Simulation summary

* Si(100)-(2×1) with 0.5 ML OH and 0.5 ML H (one of each on every dimer, OH all on one side of the row), gain peak (mostly the antisymmetric deformation of CH3 bonded to Si) in the infrared difference spectrum (after less before, reacting groups only, field normal to the surface, 20 cm-1 line width) of the step O-H* + SiMe3(NMe2) → O-SiMe3* + HNMe2, cell area 1.2 nm²: r²SCAN+rVV10 (remark: not checked against measurements; this method's intensities are noisy on Si and Ge, and weak ones by twofold or more; the product may have lower forms) increase in IIR per cell, reported as one line of the same peak amplitude 4.8 km/mol
* hydroxylated α-cristobalite SiO₂(101) (single silanols, 4.9 OH/nm²), gain peak (mostly the antisymmetric C-H stretch of CH3 bonded to N; the higher in wavenumber of 2 such) in the infrared difference spectrum (after less before, reacting groups only, field normal to the surface, 20 cm-1 line width) of the step O-H* + SiMe2(NMe2)2 → O-SiMe(NMe2)2* + CH4, cell area 1.6 nm²: r²SCAN+rVV10 (remark: not checked against measurements; the product may have lower forms) increase in IIR per cell, reported as one line of the same peak amplitude 11 km/mol
* hydroxylated α-Al₂O₃(0001) (15.3 bridging OH/nm²), gain peak (mostly the O-H stretch of hydrogen-bonded OH bonded to two Al; the highest in wavenumber of 3 such) in the infrared difference spectrum (after less before, reacting groups only, field normal to the surface, 20 cm-1 line width) of the step O-H* + MoF6 → O-MoF5* + HF, cell area 1.4 nm²: r²SCAN+rVV10 (remark: not checked against measurements; the product may have lower forms) increase in IIR per cell, reported as one line of the same peak amplitude 73 km/mol
* Ge(100)-(2×1) with 0.5 ML OH and 0.5 ML H (one of each on every dimer, OH all on one side of the row), gain peak (mostly the O-H stretch of hydrogen-bonded OH bonded to Ge) in the infrared difference spectrum (after less before, reacting groups only, field normal to the surface, 20 cm-1 line width) of the step O-H* + Hf(NMe2)4 → O-Hf(NMe2)3* + HNMe2, cell area 1.3 nm²: r²SCAN+rVV10 (remark: not checked against measurements; this method's intensities are noisy on Si and Ge, and weak ones by twofold or more; the product may have lower forms) increase in IIR per cell, reported as one line of the same peak amplitude 240 km/mol
* hydroxylated m-HfO₂(1̄11) with 2.3 terminal and 2.3 bridging OH groups per nm², gain peak (mostly the O-H stretch of OH bonded to two Hf) in the infrared difference spectrum (after less before, reacting groups only, field normal to the surface, 20 cm-1 line width) of the step OH* + CF3COOH → O2CCF3* + H2O, cell area 1.3 nm²: r²SCAN+rVV10 (remark: not checked against measurements; the product may have lower forms) increase in IIR per cell, reported as one line of the same peak amplitude 19 km/mol
* (0001) face of beta-Si₃N₄ carrying 6.0 NH₂ sites and 6.0 NH sites per nm², gain peak (mostly the Si-H stretch of SiH3 bonded to N; the higher in wavenumber of 2 such) in the infrared difference spectrum (after less before, reacting groups only, field normal to the surface, 20 cm-1 line width) of the step N-H* + SiH3(NiPr2) → N-SiH3* + HNiPr2, cell area 1.5 nm²: r²SCAN+rVV10 (remark: not checked against measurements; the product may have lower forms) increase in IIR per cell, reported as one line of the same peak amplitude 53 km/mol